r²SCAN+rVV10 predicts that melt-quenched amorphous 29B2O3·38.7SiO2·32.3CaO (remark: a learned potential made the glass) has a density of 2.470 g/cm3, a Young's modulus (Y) of 59.8 GPa, an average cation coordination number of 4.18, an average bond length of 1.841 Å and an energy of formation ΔE_f of -2.89 eV per atom.

r²SCAN+rVV10 predicts that melt-quenched amorphous Si0.78B0.22O0.756N0.756 (remark: a learned potential made the glass) has a density of 2.540 g/cm3, a Young's modulus (Y) of 132 GPa, an average cation coordination number of 3.75, an average bond length of 1.646 Å and an energy of formation ΔE_f of -1.82 eV per atom.